{"formula": "In2O3 in the amorphous phase", "case": "O atom (bonded to 4 In; 3.85 Å from the defect) at an O vacancy holding one H (charge -1; as H on metal; the missing O was bonded to 4 In; nearest metals In at 1.9 Å, In at 2.2 Å, In at 2.4 Å, In at 2.4 Å and In at 3.4 Å)", "xc": "r2SCAN", "remark": "not checked against measurements; a learned potential made the glass; it may ionize in a larger cell; metals trap two of the electrons, and in HSE06 such forms are almost never as stable as charge +1; includes a lasting rearrangement of the glass; without the cell's charged background, about 0.2 eV higher per unit of positive charge; with the core hole its sign may differ", "initial-state O 1s binding-energy shift (relative to its element's mean in the defect-free film) [eV]": -0.47, "initial-state O 1s binding-energy shift (relative to the same atom without the defect) [eV]": 0.21}